Calculated properties

crystal; space group; system; functional; result
Pt4Cu3Sn(100) slab; I4/mmm; 6.0 Å film; r2SCAN; surface energy per unit area 1.77 J/m^2
Sc2FeCo3(10-10) slab; P63/mmc; 4.2 Å film; r2SCAN; E_vac − E_F 3.26 eV
Zr5N2; P-1; substitutional Ti on the Zr site (site 2 of 3), 1 in 20; PBEsol; substitution energy E_sub 0.14 eV
Ir2NiCu2Al5(010) slab; Amm2; 6.3 Å film; r2SCAN; theoretical band gap 0.00 eV